Ga3P2As (space group P3m1) by PBE => lowest optical phonon frequency at Γ (imaginary shown as negative) 62.14 cm-1
gamma-Ba₄Ta₂O₉ (space group P6₃/m, no. 176), +1.2% (0001) biaxial strain by PBEsol => lowest optical phonon frequency at Γ (imaginary shown as negative) 37.78 cm-1
Hf₂Au (space group I4/mmm, no. 139), +3% (001) biaxial strain by PBE => lowest optical phonon frequency at Γ (imaginary shown as negative) 71.52 cm-1
TaNbCN (space group P3m1, no. 156) by PBEsol => lowest optical phonon frequency at Γ (imaginary shown as negative) 92.96 cm-1
wurtzite CdSe (space group P63mc), +2% uniaxial strain along [0001] by bond-order (force field) => lowest optical phonon frequency at Γ (imaginary shown as negative) 56.53 cm-1
ordered GeS₀.₅Se₀.₅ (space group Pmn2₁, no. 31) by rVV10 => lowest optical phonon frequency at Γ (imaginary shown as negative) 31.23 cm-1
CuAlF₄ (space group Cmmm, no. 65), P = 1 GPa by PBE+D3(BJ) => lowest optical phonon frequency at Γ (imaginary shown as negative) -42.91 cm-1
Ag₃HBr₂ (space group P3̄m1, no. 164) by SevenNet-0 (machine-learned potential) => lowest optical phonon frequency at Γ (imaginary shown as negative) -486.6 cm-1
AgSn (space group P6̄m2, no. 187) by MACE-MPA-0 (machine-learned potential) => lowest optical phonon frequency at Γ (imaginary shown as negative) 62.04 cm-1
Ga₂AlAs₃ (space group P3m1, no. 156) by GFN1-xTB (tight binding) => lowest optical phonon frequency at Γ (imaginary shown as negative) 42.81 cm-1
CrTi₃MoN₅ (space group I4mm, no. 107) by PET-OMat-S (machine-learned potential) (remark: not the ground state) => lowest optical phonon frequency at Γ (imaginary shown as negative) 68.35 cm-1
Al₂Sc₅N₇ (space group I4̄m2, no. 119) by MACE-MPA-0 (machine-learned potential) => lowest optical phonon frequency at Γ (imaginary shown as negative) 88.88 cm-1
Sn₂ScTaO₆ (space group Fm3̄m, no. 225) by SevenNet-l3i5 (machine-learned potential) => lowest optical phonon frequency at Γ (imaginary shown as negative) -174.6 cm-1
InAlPSb (space group Pmm2, no. 25), +1% (001) biaxial strain by revPBE+D3(BJ) => lowest optical phonon frequency at Γ (imaginary shown as negative) 59.44 cm-1
Li2MgSb (space group P4/mmm), on the lattice of Li2MgBi by PBE => lowest optical phonon frequency at Γ (imaginary shown as negative) 121.7 cm-1
Bi2FeAlO6 (space group I4/m) by MACE-MPA-0 (machine-learned potential) => lowest optical phonon frequency at Γ (imaginary shown as negative) -174.8 cm-1